Relaxed structures from a DFT study of Al on Mo's site beside a vacancy of S in free-standing monolayer 2H-MoS2

They can include metastable forms and reference structures, such as a clean host or a free molecule. Learned potentials proposed many of the starting structures, and made any amorphous part.

A slab (AlMo35S71, charge +2, net moment 1 μB), relaxed in r2SCAN+rVV10:
107
Lattice="19.0338 0 0 -9.5169 16.4837 0 0 0 19" pbc="T T F"
S -7.795 15.488 7.845
S 7.797 15.49 7.847
S 9.516 1.842 8.017
S 3.208 1.856 7.974
S 6.365 1.854 8.003
S 12.667 1.853 8.002
S 15.826 1.86 7.973
S -1.623 4.618 7.985
S 1.625 4.621 7.983
S 4.777 4.602 8.03
S 7.936 4.591 8.031
S 11.096 4.592 8.03
S 14.255 4.601 8.028
S -3.182 7.335 8.032
S 0 7.32 8.037
S 3.181 7.335 8.034
S 6.347 7.328 8.033
S 9.516 7.323 8.032
S 12.684 7.327 8.03
S 7.922 10.049 8.012
S 11.108 10.049 8.013
S -4.748 10.055 8.021
S -1.583 10.063 8.026
S 1.582 10.063 8.026
S 4.747 10.054 8.023
S -6.297 12.761 7.973
S -3.152 12.803 8.007
S -0.001 12.81 8.015
S 3.149 12.802 8.007
S 6.295 12.761 7.973
S 9.518 12.775 7.962
S -4.686 15.549 7.961
S 4.686 15.55 7.962
S -1.57 15.567 8.007
S 1.567 15.567 8.006
S 0.003 1.719 8.367
Al 9.521 16.081 9.253
Mo 1.654 2.872 9.522
Mo 17.377 2.865 9.525
Mo -7.886 13.676 9.492
Mo -4.748 13.733 9.543
Mo 4.745 13.731 9.543
Mo 7.882 13.68 9.492
Mo -6.273 16.475 9.475
Mo 6.276 16.476 9.474
Mo 6.358 0.008 9.552
Mo 9.516 0.006 9.571
Mo 12.673 0.009 9.551
Mo 4.779 2.758 9.566
Mo 7.937 2.753 9.579
Mo 11.096 2.753 9.578
Mo 14.254 2.756 9.565
Mo -3.182 5.51 9.595
Mo 0 5.465 9.578
Mo 3.181 5.51 9.598
Mo 6.353 5.505 9.594
Mo 9.516 5.499 9.592
Mo 12.68 5.505 9.591
Mo -1.592 8.238 9.589
Mo 1.591 8.239 9.59
Mo 4.762 8.241 9.593
Mo 7.93 8.241 9.588
Mo 11.103 8.24 9.587
Mo 14.27 8.241 9.591
Mo -3.169 10.983 9.579
Mo -0.001 10.984 9.582
Mo 3.167 10.983 9.579
Mo 6.337 10.973 9.569
Mo 9.515 10.981 9.555
Mo 12.695 10.974 9.568
Mo -1.582 13.735 9.569
Mo 1.58 13.735 9.569
S 7.957 15.645 10.951
S -7.957 15.651 10.954
S 3.132 1.831 11.071
S 6.349 1.831 11.126
S 9.517 1.831 11.137
S 12.683 1.83 11.125
S 15.899 1.834 11.074
S 4.771 4.577 11.14
S 7.936 4.578 11.148
S 11.098 4.579 11.147
S 14.261 4.577 11.137
S -0.001 7.308 11.135
S 9.517 7.33 11.149
S -4.758 10.078 11.14
S -1.587 10.073 11.143
S 1.584 10.073 11.144
S 4.757 10.078 11.141
S 7.933 10.08 11.132
S 11.098 10.08 11.13
S -6.342 12.826 11.1
S -3.175 12.827 11.121
S -0.001 12.823 11.132
S 3.172 12.826 11.122
S 6.34 12.825 11.1
S 9.518 12.843 11.062
S -4.756 15.576 11.088
S -1.588 15.571 11.123
S 1.586 15.571 11.123
S 4.755 15.577 11.085
S -1.586 4.579 11.152
S 1.585 4.579 11.155
S -3.18 7.335 11.153
S 3.178 7.336 11.155
S 6.35 7.332 11.155
S 12.682 7.332 11.153

A slab (AlMo35S71, charge +2, net moment 3 μB), relaxed in r2SCAN+rVV10:
107
Lattice="19.0338 0 0 -9.5169 16.4837 0 0 0 19" pbc="T T F"
S -7.804 15.487 7.851
S 7.802 15.488 7.853
S 9.517 1.842 8.004
S 3.204 1.852 7.966
S 6.361 1.853 7.993
S 12.672 1.854 7.997
S 15.828 1.852 7.971
S -1.627 4.612 7.987
S 1.624 4.612 7.984
S 4.774 4.602 8.015
S 7.936 4.59 8.016
S 11.098 4.59 8.018
S 14.258 4.601 8.02
S -3.183 7.332 8.024
S -0.002 7.318 8.029
S 3.18 7.332 8.021
S 6.347 7.327 8.015
S 9.517 7.324 8.016
S 12.686 7.327 8.019
S -4.748 10.055 8.01
S -1.583 10.061 8.015
S 1.581 10.062 8.014
S 4.747 10.055 8.008
S 7.924 10.052 7.999
S 11.108 10.052 8
S -6.297 12.761 7.962
S -3.152 12.802 7.997
S -0.001 12.81 8.004
S 3.151 12.803 7.997
S 6.295 12.762 7.962
S 9.516 12.783 7.958
S -4.691 15.55 7.955
S -1.57 15.567 7.996
S 1.569 15.567 7.997
S 4.69 15.551 7.958
S -0.003 1.722 8.382
Al 9.516 16.073 9.275
Mo 6.358 0.008 9.542
Mo 12.674 0.008 9.545
Mo 1.659 2.862 9.531
Mo 17.373 2.863 9.535
Mo 9.516 10.982 9.544
Mo -7.876 13.675 9.489
Mo -4.748 13.73 9.534
Mo 4.747 13.73 9.535
Mo 7.874 13.674 9.49
Mo -6.272 16.477 9.473
Mo 6.271 16.477 9.477
Mo 9.516 0.006 9.56
Mo 4.776 2.759 9.557
Mo 7.938 2.753 9.565
Mo 11.094 2.753 9.567
Mo 14.256 2.759 9.562
Mo -0.001 5.468 9.573
Mo 3.185 5.51 9.587
Mo 6.352 5.504 9.577
Mo 9.516 5.5 9.577
Mo 12.68 5.504 9.582
Mo 15.847 5.511 9.591
Mo -1.591 8.238 9.58
Mo 1.589 8.238 9.578
Mo 4.763 8.241 9.577
Mo 7.93 8.24 9.571
Mo 11.102 8.24 9.573
Mo 14.269 8.242 9.581
Mo -3.169 10.982 9.568
Mo -0.001 10.984 9.57
Mo 3.167 10.982 9.566
Mo 6.336 10.974 9.556
Mo 12.696 10.974 9.557
Mo -1.581 13.735 9.558
Mo 1.58 13.735 9.558
S -7.951 15.636 10.96
S 7.95 15.634 10.962
S 3.147 1.824 11.068
S 6.35 1.832 11.113
S 9.515 1.832 11.125
S 12.681 1.831 11.117
S 15.886 1.823 11.074
S -1.588 4.583 11.149
S 1.588 4.581 11.146
S 4.774 4.581 11.128
S 7.936 4.579 11.132
S 11.095 4.579 11.134
S 14.258 4.581 11.133
S -3.181 7.339 11.144
S 0 7.314 11.129
S 3.18 7.338 11.141
S 6.351 7.332 11.137
S 9.515 7.331 11.134
S 12.68 7.333 11.141
S -4.759 10.078 11.13
S -1.586 10.074 11.132
S 1.585 10.073 11.131
S 4.757 10.076 11.127
S 7.934 10.079 11.117
S 11.098 10.079 11.118
S -6.337 12.82 11.096
S -3.173 12.825 11.111
S -0.001 12.823 11.121
S 3.171 12.824 11.111
S 6.335 12.819 11.096
S 9.516 12.842 11.054
S -4.753 15.573 11.079
S -1.587 15.571 11.112
S 1.584 15.57 11.113
S 4.75 15.572 11.082

A slab (AlMo35S71, net moment 1 μB), relaxed in r2SCAN+rVV10:
107
Lattice="19.0338 0 0 -9.5169 16.4837 0 0 0 19" pbc="T T F"
S -7.807 15.499 7.845
S 7.804 15.497 7.845
S 6.358 1.848 8.011
S 9.517 1.838 8.028
S 12.675 1.849 8.011
S 3.198 1.856 7.976
S 15.836 1.855 7.976
S -1.618 4.617 7.982
S 1.618 4.617 7.982
S 4.769 4.601 8.033
S 7.933 4.587 8.039
S 11.1 4.587 8.039
S 14.264 4.601 8.033
S -3.179 7.339 8.035
S 0 7.333 8.03
S 3.178 7.338 8.034
S 6.344 7.326 8.039
S 9.517 7.321 8.04
S 12.689 7.326 8.04
S 7.921 10.047 8.021
S 11.112 10.047 8.021
S -4.749 10.06 8.027
S -1.583 10.07 8.029
S 1.582 10.07 8.029
S 4.747 10.059 8.027
S -6.317 12.773 7.982
S -3.157 12.806 8.014
S -0.001 12.813 8.022
S 3.156 12.805 8.014
S 6.315 12.772 7.981
S 9.517 12.755 7.961
S -4.698 15.548 7.971
S 4.696 15.548 7.971
S -1.572 15.565 8.015
S 1.571 15.565 8.015
S 0 1.674 8.4
Al 9.515 16 9.286
Mo 3.228 -0.001 9.478
Mo -1.627 2.857 9.513
Mo 1.627 2.855 9.513
Mo -4.754 13.731 9.549
Mo 4.753 13.73 9.549
Mo 7.926 13.676 9.498
Mo 11.106 13.677 9.499
Mo 6.288 16.481 9.477
Mo 6.354 0.002 9.558
Mo 9.516 0.001 9.578
Mo 12.678 0.003 9.558
Mo 7.932 2.75 9.585
Mo 11.101 2.749 9.585
Mo 4.767 2.757 9.565
Mo 14.266 2.757 9.565
Mo -3.173 5.513 9.595
Mo 0 5.481 9.568
Mo 3.172 5.513 9.594
Mo 6.347 5.501 9.596
Mo 9.516 5.495 9.598
Mo 12.686 5.501 9.596
Mo -4.758 8.244 9.596
Mo -1.589 8.243 9.589
Mo 1.588 8.243 9.589
Mo 4.757 8.243 9.595
Mo 7.929 8.237 9.593
Mo 11.104 8.237 9.594
Mo -6.334 10.979 9.573
Mo -3.169 10.985 9.583
Mo -0.001 10.988 9.585
Mo 3.168 10.985 9.583
Mo 6.333 10.978 9.573
Mo 9.516 10.97 9.561
Mo -1.584 13.735 9.575
Mo 1.583 13.735 9.575
S 7.957 15.648 10.972
S -7.96 15.65 10.973
S 3.12 1.83 11.068
S 6.337 1.827 11.127
S 9.517 1.828 11.14
S 12.696 1.827 11.128
S 15.914 1.83 11.068
S -1.57 4.575 11.146
S 1.569 4.575 11.146
S 4.757 4.575 11.138
S 14.276 4.574 11.139
S 0 7.312 11.132
S -4.758 10.081 11.144
S -1.585 10.075 11.144
S 1.584 10.075 11.144
S 4.757 10.081 11.144
S 7.93 10.079 11.133
S 11.103 10.079 11.133
S -6.36 12.832 11.103
S -3.18 12.828 11.125
S 0 12.824 11.136
S 3.179 12.827 11.125
S 6.358 12.832 11.102
S 9.516 12.825 11.082
S -4.77 15.577 11.087
S -1.591 15.57 11.128
S 1.59 15.569 11.128
S 4.768 15.576 11.087
S 7.93 4.575 11.151
S 11.103 4.575 11.151
S -3.172 7.334 11.154
S 3.171 7.334 11.154
S 6.344 7.33 11.154
S 9.516 7.327 11.153
S 12.689 7.329 11.155

A slab (AlMo35S71, net moment 3 μB), relaxed in r2SCAN+rVV10:
107
Lattice="19.0338 0 0 -9.5169 16.4837 0 0 0 19" pbc="T T F"
S -7.792 15.505 7.843
S 7.79 15.505 7.843
S 6.357 1.845 8.024
S 9.516 1.838 8.038
S 12.675 1.845 8.024
S 3.182 1.862 7.987
S 15.85 1.862 7.987
S -1.606 4.617 7.991
S 1.604 4.617 7.991
S 4.764 4.596 8.038
S 7.932 4.584 8.045
S 11.1 4.584 8.045
S 14.268 4.596 8.038
S -3.178 7.337 8.038
S -0.001 7.339 8.039
S 3.176 7.336 8.038
S 6.343 7.324 8.04
S 9.516 7.319 8.039
S 12.69 7.324 8.04
S 7.921 10.049 8.016
S 11.112 10.049 8.016
S -4.748 10.061 8.027
S -1.583 10.072 8.034
S 1.581 10.071 8.034
S 4.746 10.06 8.027
S -6.313 12.776 7.981
S -3.153 12.806 8.019
S -0.001 12.815 8.03
S 3.151 12.806 8.018
S 6.311 12.776 7.98
S 9.516 12.767 7.951
S -4.689 15.551 7.98
S -1.57 15.566 8.026
S 1.568 15.566 8.026
S 4.687 15.551 7.98
S -0.001 1.734 8.265
Al 9.516 16.096 9.232
Mo -1.622 2.863 9.542
Mo 1.62 2.862 9.543
Mo 7.927 13.689 9.489
Mo 11.105 13.689 9.489
Mo -6.284 16.469 9.49
Mo 6.282 16.469 9.491
Mo 6.358 0.002 9.571
Mo 9.516 0.001 9.59
Mo 12.674 0.002 9.571
Mo 7.931 2.749 9.594
Mo 11.101 2.749 9.595
Mo 4.762 2.753 9.574
Mo 14.27 2.753 9.574
Mo -3.172 5.51 9.596
Mo -0.001 5.492 9.578
Mo 3.171 5.51 9.597
Mo 6.344 5.499 9.6
Mo 9.516 5.496 9.601
Mo 12.688 5.499 9.6
Mo -4.759 8.245 9.596
Mo -1.59 8.247 9.594
Mo 1.588 8.247 9.594
Mo 4.758 8.244 9.596
Mo 7.929 8.239 9.591
Mo 11.103 8.239 9.591
Mo -6.336 10.98 9.569
Mo -3.17 10.986 9.586
Mo -0.001 10.989 9.592
Mo 3.168 10.986 9.586
Mo 6.335 10.98 9.569
Mo 9.516 10.978 9.553
Mo -4.75 13.73 9.552
Mo -1.583 13.734 9.584
Mo 1.581 13.734 9.584
Mo 4.748 13.73 9.552
S -7.977 15.657 10.949
S 7.976 15.656 10.95
S 3.118 1.816 11.076
S 6.336 1.828 11.138
S 12.697 1.828 11.138
S 15.914 1.816 11.077
S 4.755 4.574 11.144
S 14.277 4.574 11.144
S -0.001 7.325 11.141
S -4.762 10.082 11.144
S -1.588 10.078 11.149
S 1.586 10.078 11.149
S 4.761 10.082 11.144
S 7.933 10.084 11.128
S 11.1 10.084 11.128
S -6.366 12.836 11.096
S -3.181 12.825 11.131
S -0.001 12.823 11.145
S 3.179 12.825 11.131
S 6.364 12.836 11.096
S 9.516 12.836 11.073
S -4.763 15.567 11.1
S -1.589 15.567 11.14
S 1.587 15.567 11.14
S 4.761 15.566 11.1
S 9.516 1.83 11.151
S -1.569 4.588 11.157
S 1.567 4.588 11.157
S 7.929 4.578 11.155
S 11.103 4.578 11.155
S -3.175 7.336 11.155
S 3.173 7.336 11.155
S 6.346 7.332 11.154
S 9.516 7.332 11.152
S 12.686 7.332 11.154

A slab (AlMo35S71, net moment 5 μB), relaxed in r2SCAN+rVV10:
107
Lattice="19.0338 0 0 -9.5169 16.4837 0 0 0 19" pbc="T T F"
S 3.226 1.834 7.935
S 15.806 1.834 7.938
S -1.596 4.656 7.947
S 1.594 4.657 7.945
S -7.81 15.492 7.868
S 7.809 15.493 7.87
S 6.374 1.836 7.991
S 9.517 1.833 8.007
S 12.66 1.836 7.993
S 4.771 4.598 7.999
S 7.936 4.584 8.011
S 11.097 4.584 8.012
S 14.262 4.598 8.001
S -3.18 7.348 8.007
S -0.001 7.346 8.016
S 3.178 7.348 8.006
S 6.346 7.33 8.012
S 9.516 7.326 8.015
S 12.687 7.33 8.013
S -4.748 10.063 8.011
S -1.582 10.074 8.014
S 1.581 10.075 8.013
S 4.747 10.064 8.01
S 7.925 10.062 8.003
S 11.108 10.061 8.003
S -6.293 12.769 7.966
S -3.147 12.804 8.001
S 0 12.813 8.01
S 3.146 12.805 8.001
S 6.291 12.769 7.967
S 9.516 12.805 7.974
S -4.686 15.545 7.96
S 4.686 15.546 7.962
S -1.566 15.561 8.001
S 1.566 15.562 8.001
S -0.002 1.76 8.242
Al 9.516 16.192 9.268
Mo 4.778 2.746 9.535
Mo 14.254 2.746 9.538
Mo 1.699 2.856 9.471
Mo 17.334 2.857 9.474
Mo 9.516 10.988 9.546
Mo -7.863 13.689 9.498
Mo -4.739 13.726 9.539
Mo 4.738 13.726 9.54
Mo 7.862 13.69 9.498
Mo -6.262 16.473 9.485
Mo -3.15 16.482 9.547
Mo 3.149 16.481 9.548
Mo 6.262 16.474 9.488
Mo 9.517 0 9.564
Mo 7.937 2.748 9.563
Mo 11.096 2.748 9.564
Mo -3.178 5.517 9.552
Mo -0.001 5.5 9.55
Mo 3.176 5.516 9.55
Mo 6.349 5.499 9.564
Mo 9.516 5.497 9.57
Mo 12.684 5.499 9.566
Mo -4.76 8.244 9.572
Mo 4.759 8.244 9.571
Mo 7.929 8.243 9.568
Mo 11.103 8.243 9.569
Mo -1.59 8.25 9.571
Mo 1.589 8.25 9.57
Mo -6.335 10.98 9.559
Mo -3.166 10.986 9.569
Mo -0.001 10.989 9.573
Mo 3.164 10.986 9.569
Mo 6.334 10.98 9.559
Mo -1.579 13.734 9.564
Mo 1.578 13.734 9.564
S -7.967 15.647 10.955
S 7.967 15.647 10.956
S 3.148 1.812 11.059
S 6.345 1.831 11.108
S 9.516 1.832 11.123
S 12.687 1.831 11.11
S 15.885 1.812 11.063
S -1.582 4.569 11.109
S 1.582 4.568 11.107
S 4.756 4.574 11.102
S 7.93 4.578 11.123
S 11.102 4.579 11.124
S 14.277 4.574 11.105
S -3.175 7.329 11.126
S 0 7.325 11.117
S 3.174 7.328 11.125
S 6.346 7.326 11.126
S 9.516 7.329 11.126
S 12.686 7.326 11.127
S -4.756 10.074 11.126
S -1.585 10.075 11.132
S 1.584 10.075 11.131
S 4.755 10.074 11.125
S 7.934 10.082 11.115
S 11.098 10.082 11.115
S -6.33 12.824 11.101
S -3.169 12.822 11.116
S -0.001 12.822 11.127
S 3.167 12.822 11.116
S 6.33 12.824 11.102
S 9.516 12.857 11.052
S -4.745 15.564 11.088
S -1.583 15.568 11.119
S 1.582 15.568 11.12
S 4.744 15.563 11.09

A slab (AlMo35S71, charge +1, net moment 2 μB), relaxed in r2SCAN+rVV10:
107
Lattice="19.0338 0 0 -9.5169 16.4837 0 0 0 19" pbc="T T F"
S -7.8 15.498 7.853
S 7.797 15.498 7.853
S 9.516 1.84 8.018
S 3.213 1.864 7.967
S 6.366 1.851 8.002
S 12.667 1.851 8.003
S 15.819 1.863 7.968
S -1.625 4.609 7.981
S 1.623 4.608 7.981
S 4.776 4.602 8.025
S 7.936 4.591 8.028
S 11.096 4.591 8.029
S 14.256 4.602 8.026
S -3.181 7.335 8.026
S -0.001 7.319 8.028
S 3.179 7.335 8.025
S 6.347 7.329 8.028
S 9.516 7.325 8.029
S 12.685 7.329 8.028
S -4.748 10.057 8.017
S -1.583 10.063 8.021
S 1.581 10.063 8.021
S 4.746 10.057 8.017
S 7.923 10.053 8.008
S 11.109 10.053 8.008
S -6.302 12.768 7.973
S -3.151 12.803 8.004
S -0.001 12.81 8.013
S 3.149 12.803 8.004
S 6.299 12.768 7.972
S 9.516 12.778 7.958
S -4.688 15.552 7.964
S -1.569 15.566 8.005
S 1.567 15.566 8.005
S 4.686 15.552 7.965
S -0.001 1.693 8.398
Al 9.515 16.058 9.281
Mo 3.236 0.003 9.472
Mo 15.795 0.002 9.473
Mo 1.659 2.845 9.518
Mo 17.373 2.847 9.518
Mo -7.894 13.686 9.491
Mo -4.746 13.73 9.54
Mo 4.744 13.73 9.54
Mo 7.892 13.685 9.491
Mo 6.362 0.005 9.551
Mo 9.516 0.003 9.57
Mo 12.67 0.005 9.552
Mo 4.779 2.757 9.561
Mo 7.935 2.754 9.577
Mo 11.096 2.753 9.578
Mo 14.253 2.757 9.562
Mo -3.18 5.512 9.589
Mo -0.001 5.466 9.568
Mo 3.178 5.512 9.588
Mo 6.352 5.505 9.587
Mo 9.516 5.5 9.588
Mo 12.68 5.505 9.588
Mo -1.591 8.237 9.582
Mo 1.589 8.237 9.582
Mo 4.759 8.242 9.586
Mo 7.93 8.243 9.582
Mo 11.102 8.243 9.583
Mo 14.272 8.242 9.586
Mo -6.337 10.976 9.563
Mo -3.168 10.983 9.574
Mo -0.001 10.983 9.577
Mo 3.166 10.983 9.574
Mo 6.335 10.976 9.563
Mo 9.516 10.982 9.55
Mo -1.582 13.734 9.566
Mo 1.58 13.734 9.566
S -7.949 15.642 10.96
S 7.946 15.641 10.961
S 3.141 1.83 11.074
S 6.348 1.829 11.123
S 9.516 1.83 11.134
S 12.683 1.829 11.123
S 15.892 1.829 11.074
S -1.584 4.573 11.139
S 1.583 4.572 11.138
S 4.767 4.579 11.132
S 7.934 4.58 11.143
S 11.098 4.58 11.144
S 14.265 4.579 11.133
S -3.177 7.335 11.147
S -0.001 7.305 11.126
S 3.175 7.334 11.147
S 6.348 7.334 11.146
S 9.516 7.333 11.143
S 12.683 7.334 11.146
S -4.758 10.079 11.135
S -1.586 10.071 11.136
S 1.584 10.071 11.136
S 4.756 10.079 11.134
S 7.933 10.084 11.124
S 11.099 10.084 11.124
S -6.344 12.827 11.095
S -3.174 12.825 11.118
S -0.001 12.821 11.128
S 3.172 12.824 11.118
S 6.342 12.826 11.095
S 9.516 12.843 11.064
S -4.758 15.578 11.08
S -1.587 15.569 11.122
S 1.585 15.568 11.122
S 4.756 15.577 11.081

A slab (AlMo35S71, charge +1), relaxed in r2SCAN+rVV10:
107
Lattice="19.0338 0 0 -9.5169 16.4837 0 0 0 19" pbc="T T F"
S -7.795 15.494 7.835
S 7.793 15.494 7.835
S 9.516 1.839 8.036
S 3.185 1.858 7.986
S 6.357 1.851 8.016
S 12.676 1.851 8.017
S 15.847 1.858 7.987
S -1.621 4.632 7.982
S 1.619 4.632 7.982
S 4.772 4.599 8.04
S 7.934 4.587 8.047
S 11.099 4.587 8.048
S 14.26 4.599 8.041
S -3.182 7.341 8.044
S -0.001 7.335 8.04
S 3.18 7.341 8.044
S 6.345 7.325 8.046
S 9.516 7.317 8.047
S 12.687 7.325 8.047
S 7.919 10.041 8.026
S 11.113 10.041 8.026
S -4.75 10.059 8.035
S -1.585 10.072 8.039
S 1.583 10.072 8.038
S 4.748 10.059 8.034
S 9.516 12.74 7.955
S -6.319 12.769 7.988
S -3.158 12.807 8.022
S -0.001 12.815 8.032
S 3.156 12.807 8.022
S 6.317 12.769 7.988
S -4.698 15.548 7.977
S 4.697 15.548 7.978
S -1.574 15.568 8.025
S 1.573 15.568 8.025
S -0.001 1.682 8.398
Al 9.516 15.99 9.252
Mo -1.618 2.889 9.514
Mo 1.617 2.889 9.514
Mo 7.941 13.674 9.496
Mo 11.091 13.674 9.496
Mo -6.298 16.47 9.483
Mo 6.297 16.47 9.483
Mo 6.348 0.009 9.566
Mo 9.516 0.004 9.587
Mo 12.684 0.009 9.567
Mo 7.931 2.749 9.594
Mo 11.102 2.749 9.594
Mo 4.764 2.755 9.572
Mo 14.268 2.754 9.573
Mo -3.175 5.512 9.604
Mo -0.001 5.476 9.576
Mo 3.173 5.512 9.603
Mo 6.347 5.501 9.605
Mo 9.516 5.494 9.607
Mo 12.686 5.501 9.606
Mo -1.592 8.246 9.598
Mo 1.59 8.246 9.598
Mo 4.76 8.243 9.604
Mo 7.93 8.234 9.601
Mo 11.102 8.234 9.602
Mo 14.272 8.243 9.605
Mo -6.337 10.975 9.58
Mo -3.172 10.987 9.592
Mo -0.001 10.989 9.595
Mo 3.171 10.987 9.592
Mo 6.335 10.975 9.58
Mo 9.516 10.964 9.566
Mo -4.756 13.732 9.556
Mo -1.585 13.736 9.584
Mo 1.584 13.736 9.585
Mo 4.755 13.731 9.556
S -7.969 15.655 10.966
S 7.967 15.654 10.966
S 3.096 1.841 11.069
S 6.333 1.829 11.138
S 12.699 1.829 11.138
S 15.937 1.841 11.07
S 4.759 4.572 11.147
S 14.273 4.572 11.148
S -0.001 7.313 11.14
S 7.93 10.075 11.141
S 11.102 10.075 11.142
S -6.368 12.833 11.105
S -3.183 12.83 11.135
S -0.001 12.826 11.146
S 3.181 12.829 11.135
S 6.367 12.833 11.104
S 9.516 12.817 11.088
S -4.773 15.578 11.095
S -1.595 15.573 11.136
S 1.593 15.573 11.136
S 4.772 15.577 11.096
S 9.516 1.829 11.151
S -1.571 4.584 11.162
S 1.57 4.584 11.161
S 7.93 4.575 11.16
S 11.102 4.575 11.161
S -3.175 7.336 11.163
S 3.174 7.336 11.163
S 6.346 7.329 11.165
S 9.516 7.324 11.164
S 12.686 7.329 11.165
S -4.761 10.082 11.154
S -1.588 10.077 11.154
S 1.586 10.077 11.154
S 4.759 10.082 11.154

A slab (AlMo35S71, charge +1, net moment 4 μB), relaxed in r2SCAN+rVV10:
107
Lattice="19.0338 0 0 -9.5169 16.4837 0 0 0 19" pbc="T T F"
S -7.802 15.49 7.853
S 7.802 15.491 7.855
S 6.358 1.847 8.006
S 9.517 1.84 8.017
S 12.675 1.847 8.008
S 3.186 1.859 7.972
S 15.846 1.859 7.975
S -1.608 4.612 7.981
S 1.606 4.611 7.979
S 4.766 4.597 8.019
S 7.933 4.586 8.024
S 11.1 4.586 8.025
S 14.266 4.597 8.022
S -3.179 7.332 8.023
S -0.001 7.333 8.024
S 3.177 7.332 8.022
S 6.345 7.324 8.021
S 9.516 7.322 8.022
S 12.688 7.324 8.023
S -4.747 10.056 8.014
S -1.583 10.068 8.017
S 1.582 10.068 8.017
S 4.746 10.057 8.013
S 7.924 10.053 8.004
S 11.109 10.053 8.004
S -6.294 12.765 7.965
S -3.151 12.806 8.003
S -0.001 12.815 8.012
S 3.15 12.806 8.004
S 6.293 12.766 7.965
S 9.516 12.792 7.962
S -4.691 15.554 7.963
S -1.569 15.568 8.006
S 1.569 15.568 8.007
S 4.691 15.555 7.965
S -0.002 1.75 8.23
Al 9.517 16.159 9.242
Mo -1.625 2.859 9.536
Mo 1.623 2.858 9.534
Mo 9.516 10.984 9.545
Mo -7.874 13.684 9.489
Mo -4.747 13.731 9.539
Mo 4.746 13.731 9.54
Mo 7.873 13.684 9.49
Mo -6.274 16.477 9.484
Mo 6.274 16.477 9.487
Mo 6.359 0.003 9.554
Mo 9.516 0.004 9.571
Mo 12.673 0.003 9.555
Mo 4.764 2.756 9.559
Mo 7.933 2.751 9.575
Mo 11.099 2.751 9.576
Mo 14.268 2.756 9.562
Mo -3.175 5.506 9.584
Mo -0.001 5.484 9.565
Mo 3.174 5.505 9.582
Mo 6.346 5.499 9.582
Mo 9.516 5.497 9.583
Mo 12.686 5.499 9.584
Mo -1.59 8.244 9.579
Mo 1.588 8.243 9.578
Mo 4.759 8.24 9.579
Mo 7.929 8.24 9.575
Mo 11.103 8.24 9.576
Mo 14.273 8.241 9.581
Mo -6.337 10.977 9.559
Mo -3.168 10.984 9.571
Mo -0.001 10.987 9.574
Mo 3.167 10.984 9.57
Mo 6.336 10.977 9.559
Mo -1.581 13.736 9.566
Mo 1.58 13.736 9.566
S -7.974 15.646 10.948
S 7.974 15.646 10.949
S 3.129 1.82 11.065
S 6.341 1.831 11.12
S 9.516 1.832 11.133
S 12.691 1.831 11.123
S 15.904 1.82 11.069
S -1.569 4.584 11.147
S 1.569 4.583 11.145
S 4.761 4.577 11.13
S 7.931 4.579 11.137
S 11.1 4.579 11.139
S 14.272 4.578 11.133
S -3.175 7.334 11.14
S 0 7.322 11.127
S 3.174 7.333 11.139
S 6.347 7.33 11.139
S 9.516 7.331 11.136
S 12.685 7.33 11.14
S -4.758 10.076 11.13
S -1.586 10.076 11.134
S 1.585 10.075 11.133
S 4.756 10.076 11.129
S 7.934 10.081 11.118
S 11.098 10.082 11.118
S -6.339 12.825 11.098
S -3.174 12.825 11.116
S -0.001 12.822 11.128
S 3.173 12.824 11.116
S 6.338 12.825 11.098
S 9.516 12.851 11.051
S -4.755 15.569 11.09
S -1.586 15.569 11.123
S 1.584 15.569 11.124
S 4.754 15.569 11.092
